compound; system; functional; result
gaseous V(tBu)Cl3; name: (tert-butyl)trichlorovanadium; ωB97X-D3(BJ); "V–C distance (center to ligand) 1.975 Å; min. V-Cl distance (centre to ligand) 2.158 Å; largest V–Cl separation between centre and ligand 2.174 Å; minimum bond angle θ(C–V–Cl) 95 deg; largest C–V–Cl bond angle 114 deg; smallest chlorine–vanadium–chlorine angle 109 deg"
gaseous V(vinyl)4⁻; triplet, anion of: tetravinylvanadium; ωB97X-D3(BJ); "V–C distance (center to ligand) 2.084 Å; smallest carbon–vanadium–carbon angle 109 deg; maximum C-V-C angle 110 deg"
gaseous VPhCl3; name: trichloro(phenyl)vanadium; ωB97X-D3(BJ); "V–C distance (center to ligand) 1.958 Å; V–Cl distance (center to ligand) 2.136 Å; minimum bond angle θ(C–V–Cl) 103 deg; largest C–V–Cl bond angle 109 deg; smallest chlorine–vanadium–chlorine angle 110 deg; maximum Cl-V-Cl angle 118 deg"